{"compound": "rhombohedral Ga5In2As4Sb3", "space_group": "R3m, rhombohedral", "method": "LDA", "remark": "doubtful: it includes the strain energy of another functional's geometry", "formation energy [eV/atom]": -0.15}
{"compound": "Lu3FeSb", "space_group": "Pm-3m", "method": "PBEsol+DMFT", "computed band gap [eV]": 0.00}
{"compound": "Au2AgSn2", "space_group": "P3m1", "system": "on the lattice of Pd2AgSn2", "method": "r²SCAN", "density of states within about 0.2 eV of the Fermi level [states/eV per atom]": 0.352, "Drude plasma energy (mean over directions) [eV]": 6.703, "Drude plasma energy (in the basal plane) [eV]": 7.149, "Drude plasma energy (along c) [eV]": 5.708, "resistivity times mean free path, ρλ (mean over directions) [10⁻¹⁶ Ω m²]": 11.85, "resistivity times mean free path, ρλ (in the basal plane) [10⁻¹⁶ Ω m²]": 10.72}
{"compound": "orthorhombic TiPt4Al", "space_group": "Cmmm, orthorhombic", "system": "+3% biaxial strain in (001), no Poisson relaxation", "method": "r²SCAN", "computed band gap [eV]": 0.00}
{"compound": "rhombohedral AuInAg", "space_group": "R-3m, rhombohedral", "method": "v2-sregTM", "density of states within about 0.2 eV of the Fermi level [states/eV per atom]": 0.349}
{"compound": "Sr2NiAuN", "space_group": "P4/mmm", "method": "r²SCAN", "resistivity from phonons at 300 K (in the basal plane) [μΩ cm]": 30.47, "resistivity from phonons at 300 K (along c) [μΩ cm]": 8.067, "electron-phonon coupling constant λ": 0.206, "electrons' mean free path at 300 K [nm]": 12.21}
{"compound": "CuPt-ordered In0.5Ga0.5P", "space_group": "R3m, rhombohedral", "system": "(10-10)-plane biaxial strain: +2%", "method": "GFN1-xTB (tight binding)", "energy relative to the unstrained cell [meV/atom]": 7.619, "mean in-plane stress, positive in tension [GPa]": 2.487}
{"compound": "monoclinic AgAl4", "space_group": "C2/m, monoclinic", "method": "GGA-PBEsol", "phonon-limited resistivity at 300 K [μΩ cm]": 6.0}
{"compound": "rhombohedral Mg2BeZnS4", "space_group": "R3m, rhombohedral", "method": "GGA-PBEsol", "density [g/cm³]": 2.674, "mean distance to the nearest neighbour [Å]": 2.278, "lattice constant a [Å]": 3.784, "lattice constant c [Å]": 75.49, "mean distance from the Zn site to its 4 nearest neighbours [Å]": 2.319}
{"compound": "rhombohedral CsNa2RhCl6", "space_group": "R-3, rhombohedral", "system": "pressurized to 2 GPa", "method": "LMBJ", "computed smallest direct gap [eV]": 3.175}
{"compound": "orthorhombic Zr2Zn2AlIn3", "space_group": "Fmmm, orthorhombic", "method": "PET-OMat-S (machine-learned potential)", "bulk modulus [GPa]": 87}
{"compound": "monoclinic MnIr3", "space_group": "P2/m, monoclinic", "method": "HSE", "formation energy [eV/atom]": -0.21}
{"compound": "monoclinic magnesium antimonate (MgSb2O6)", "space_group": "C2/m, monoclinic", "method": "r2SCAN+D3(BJ)", "lowest optical phonon at the zone centre (negative if imaginary) [cm⁻¹]": -54.27, "mean electronic relative permittivity": 3.716, "long-wavelength refractive index (mean over directions)": 1.928, "experiment": "MgSb2O6 (bystromite, P42/mnm): refractive index 1.885 (at 589 nm)"}
{"compound": "Ag2LuGaSe4", "space_group": "I-4", "method": "GGA-PBEsol", "elastic constant C33 [GPa]": 72.89, "elastic constant C44 [GPa]": 11.71, "Poisson's ratio (Hill average)": 0.414, "longitudinal speed of sound in a polycrystal [km/s]": 3.375, "transverse speed of sound in a polycrystal [km/s]": 1.294, "elastic Debye temperature [K]": 147.1}
{"compound": "rhombohedral Ba2AuSi", "space_group": "R3m, rhombohedral", "method": "r²SCAN", "resistivity from phonons at 300 K (in the basal plane) [μΩ cm]": 40.98, "resistivity from phonons at 300 K (along c) [μΩ cm]": 147.4, "electron-phonon coupling constant λ": 0.346, "electrons' mean free path at 300 K [nm]": 7.293}
{"compound": "K2NiF4-type Ba2ZrO4", "system": "under uniaxial strain of +2% in the [100] direction, other dimensions fixed", "method": "HSE", "computed smallest direct gap [eV]": 4.696}
{"compound": "tetragonal iridium oxide (IrO2)", "space_group": "P4_2/mnm, tetragonal", "method": "vdW-DF-cx", "density of states within about 0.2 eV of the Fermi level [states/eV per atom]": 0.482}
{"compound": "chalcopyrite ZnSiP2", "space_group": "I-42d", "system": "+0.5% biaxial strain in the (001) plane", "method": "MACE-MPA-0+D3(BJ) (machine-learned potential)", "energy relative to the unstrained cell [meV/atom]": 0.342, "mean in-plane stress, positive in tension [GPa]": 0.571}
{"compound": "monoclinic Sr2CaWO6", "space_group": "C2/m, monoclinic", "method": "r²SCAN", "mean electron effective mass [m_e]": 1.01}
{"compound": "monoclinic Cd2Sn2S3Se", "space_group": "Cm, monoclinic", "method": "GGA-PBEsol", "remark": "doubtful", "hole mass (harmonic mean over directions) [m_e]": 0.356}
{"compound": "orthorhombic ordered Zr0.5Ti0.5Zn2", "space_group": "Pmmm, orthorhombic", "method": "GGA-PBEsol", "volume [Å³/atom]": 15.6}
{"compound": "monoclinic Ga4Al3N5AsP", "space_group": "Cm, monoclinic", "method": "PET-MAD-S 1.6 (machine-learned potential)", "volume [Å³/atom]": 13.4}
{"compound": "hexagonal rhodium (Rh)", "space_group": "P6_3/mmc, hexagonal", "method": "r2SCAN-L", "density of states within about 0.2 eV of the Fermi level [states/eV per atom]": 1.551, "energy relative to the fcc structure [meV/atom]": 19.45}
{"compound": "orthorhombic Cd4SnS5", "space_group": "Imm2, orthorhombic", "method": "GGA-PBEsol", "mean electron effective mass [m_e]": 0.68}
{"compound": "monoclinic CoAgTe4", "space_group": "P2/m, monoclinic", "method": "r²SCAN", "lowest optical phonon at the zone centre (negative if imaginary) [cm⁻¹]": 58.63}
{"compound": "monoclinic AgAl2S3I", "space_group": "Cm, monoclinic", "system": "in the AgGa2S3I lattice", "method": "WC", "computed smallest direct gap [eV]": 1.652}
{"compound": "hexagonal YZnAs", "space_group": "P-6m2, hexagonal", "method": "PET-OMat-S (machine-learned potential)", "bulk modulus [GPa]": 72}
{"compound": "cubic ZrAuCuIn", "space_group": "F-43m, cubic", "method": "rev-vdW-DF2", "density of states within about 0.2 eV of the Fermi level [states/eV per atom]": 0.366, "mean Fermi velocity [10⁵ m/s]": 6.389}
{"compound": "trigonal HfTa5C6", "space_group": "P-3m1, trigonal", "method": "r²SCAN", "resistivity from phonons at 300 K (in the basal plane) [μΩ cm]": 24.68, "resistivity from phonons at 300 K (along c) [μΩ cm]": 29.49, "electron-phonon coupling constant λ": 0.828, "electrons' mean free path at 300 K [nm]": 3.973}
{"compound": "CsLuTe2", "space_group": "R-3m", "method": "LDA", "computed smallest direct gap [eV]": 1.593}
{"compound": "Cs4BeBi2", "space_group": "R-3m", "method": "GGA-PBEsol", "mean electron effective mass [m_e]": 0.24}
{"compound": "tetragonal Ti2Au2Cu2InAl", "space_group": "P-4m2, tetragonal", "method": "r²SCAN", "density [g/cm³]": 9.962, "mean distance to the nearest neighbour [Å]": 2.699, "lattice constant a [Å]": 4.449, "lattice constant c [Å]": 6.389, "mean distance from the Au site to its 13 nearest neighbours [Å]": 2.882}